DFT results

Mobile electrons in Ca3O12SrTi4 in Pm was studied in HSE06+SOC, where its S at carrier concentration 1e+18 cm⁻³ and T = 600 K equals -704 μV/K, its S at carrier concentration 1e+19 cm⁻³ and T = 600 K equals -506 μV/K, its S at carrier concentration 1e+20 cm⁻³ and T = 600 K equals -312 μV/K and its S at carrier concentration 1e+21 cm⁻³ and T = 600 K equals -141 μV/K.

Within r2SCAN+SOC, mobile electrons in Bi4O7 in P-1 is found to have a S at carrier concentration 1e+18 cm⁻³ and T = 300 K of -540 μV/K, a S at carrier concentration 1e+19 cm⁻³ and T = 300 K of -343 μV/K, a S at carrier concentration 1e+20 cm⁻³ and T = 300 K of -156 μV/K and a S at carrier concentration 1e+21 cm⁻³ and T = 300 K of -36 μV/K.

BiGeTe3 in P-31m was studied in r2SCAN+SOC (remark: The undoped crystal's own electrons and holes change the coefficient by 10 μV/K or more up to 10¹⁸ per cm³ at 300 K, up to 10¹⁹ at 600 K and up to 10²⁰ at 900 K, and the second set's often at heavier doping and lower temperature too. Those values, of which some even have their sign reversed, hang on the gap, and on giving electrons and holes the same relaxation time. r2SCAN usually makes a gap too narrow. HSE06 gives these bands a gap of 0.08 eV), where its intrinsic Seebeck coefficient at room temperature equals -81 μV/K, its intrinsic Seebeck coefficient at 600 K equals -67 μV/K and its intrinsic Seebeck coefficient at 900 K equals -53 μV/K.

Within r2SCAN+rVV10 and r2SCAN, Ag2GeMgSe4 in I-4 is found to have a position of the strongest infrared absorption band of 287 cm^-1, an integrated intensity of the strongest infrared absorption band of 449 km/mol, a total infrared intensity of 1397 km/mol and a highest polar longitudinal optical phonon frequency of 306 cm^-1.

Within r2SCAN+SOC, electrons in CaLa2B10O19 in C2 (remark: The electrons are so heavy that they may hop rather than move in bands, which the calculation assumes) is found to have a S at carrier concentration 1e+18 cm⁻³ and T = 600 K of -903 μV/K, a S at carrier concentration 1e+19 cm⁻³ and T = 600 K of -704 μV/K, a S at carrier concentration 1e+20 cm⁻³ and T = 600 K of -506 μV/K and a S at carrier concentration 1e+21 cm⁻³ and T = 600 K of -307 μV/K.

BeS2Zn in R3m was studied in DFT-r2SCAN, where its ordinary refractive index equals 2.267 and its refractive index n_c (E ∥ c) equals 2.296.

GeIn3O6 in Cmc21 was studied in HSE06+SOC, where its 300 K intrinsic carrier concentration equals 1.3e+21 per cm³, its 600 K intrinsic carrier concentration equals 1.3e+21 per cm³ and its 900 K intrinsic carrier concentration equals 1.3e+21 per cm³.

Co 2p in Co4Fe3 in R-3m (reference: CoTe2, in space group 164) was studied in DFT-r2SCAN, where its electron binding energy with the Fermi level taken as zero equals 778.85 eV, its core-level shift equals 0.79 eV, its initial-state shift equals 1.04 eV and its relaxation contribution to the binding energy shift equals -0.26 eV.

Ca2Hf7O16 in R-3 (at 300 kelvin) was studied in DFT-r2SCAN, where its median mean free path Λ of thermal energy carriers equals 39 nm, its median group velocity v_g of the heat carriers equals 3.2 km s⁻¹ and its median phonon scattering time for heat-carrying modes equals 9.9 ps.

Al2BaO6Te in C2/c (at 600 kelvin) was studied in DFT-r2SCAN, where its lattice thermal conductivity equals 2.1 W m⁻¹ K⁻¹, its isotopically pure κ_ph equals 2.1 W m⁻¹ K⁻¹, its κ_ph with boundary scattering for 100 nm grains equals 1.8 W m⁻¹ K⁻¹, its lattice thermal diffusivity equals 0.81 mm²/s, its isochoric volumetric heat capacity equals 2.53 MJ/(m³ K) and its anharmonic phonon line width in % of frequency (heat-capacity-weighted average) equals 4.4.

pyrite-type N2Si was studied in DFT-r2SCAN, where its E_above_hull equals 375 meV per atom, its cohesive energy (E_coh) equals 5.37 eV/atom and its ρ equals 4.26 g cm⁻³.

Nd2WO6 in P212121 (at 600 K) was studied in DFT-r2SCAN, where its ω at 50% κ_ph accumulation equals 41 cm^-1 and its ω at 90% κ_ph accumulation equals 109 cm^-1.